Crystal, Functional, Remark, Thermodynamic threshold energy at 0 K [eV]
gas-phase dissociative electron attachment e⁻ + Si(CH2SiMe3)(OMe)3 → Si(CH2SiMe3)(OMe)2⁻ + OCH3, r²SCAN-D4//ωB97X-D3(BJ), not checked against measurements, 3.77